Simulation summary

- tetragonal RuTa, -0.75% uniaxial deformation along [001]: PBEsol+DMFT computed VBM–CBM gap 0.0 eV
- PbMgP2 in I-42d, tetragonal, +0.8% uniaxial deformation along [001]: r2SCANh computed VBM–CBM gap 1.2 eV